DFT results

InAl2GaTeSe3 in Cm; PET-OMat-S+D3(BJ) (machine-learned potential); E$_{f}$ -0.5 eV/atom
TiAgCu$_{2}$ in #225; PBEsol; Hill-averaged Poisson ratio 0.361